Computed values

According to HSE06, a Se-vacancy complex in Si (charge 0, spin 1, about C3v symmetry, nucleus: Si with 4 Si at 2.36 to 2.37 Å, 3.99 Å from the atom with the most spin, mean of 6 alike) (remark: the ground state is unsure) has a site spin magnetisation (Voronoi-cell integration) of 0.032 electrons, a s-orbital spin population in the atom's PAW sphere of 0.003 electrons, an integrated p spin density inside the atomic PAW sphere of 0.012 electrons and an integrated d spin density inside the atomic PAW sphere of 0.001 electrons.
At the DD-PBE0 on HSE06 geometries level, a complex of substitutional F on the O site and substitutional C on the O site in monoclinic HfO2 (#14) (charge 0, spin 1/2, on the O site with 4 Hf at a mean 2.20 Å and the O site with 3 Hf at a mean 2.08 Å, about C1 symmetry, nucleus: Hf with 6 O at 2.06 to 2.25 Å and 1 C at 2.24 Å, 2.24 Å from the atom with the most spin) (remark: this charge is never the stable one) shows a site spin magnetisation (Voronoi-cell integration) of 0.033 electrons.
According to HSE06, B on C's site in 3C-SiC (F-43m) (3C polytype, charge +1, spin 1, about C3v symmetry, nucleus: Si with 4 C at 1.88 to 1.89 Å, 3.64 Å from the atom with the most spin, mean of 3 alike) (remark: the ground state is unsure) has a site spin magnetisation (Voronoi-cell integration) of -0.001 electrons, a s-orbital spin population in the atom's PAW sphere of -0.001 electrons, an integrated p spin density inside the atomic PAW sphere of -0.002 electrons and an integrated d spin density inside the atomic PAW sphere of 0.002 electrons.
According to r²SCAN on HSE06 geometries, a complex of the N vacancy and substitutional Ti on the Si site in β-Si3N4 (charge -3, spin 1, on the N site with 3 Si at a mean 1.74 Å, about Cs symmetry, nucleus: Ti with 3 N at 2.02 to 2.11 Å and 2 Si at 2.48 Å, part of the defect and with the most spin) (remark: the ground state is unsure) has a site spin magnetisation (Voronoi-cell integration) of 1.233 electrons.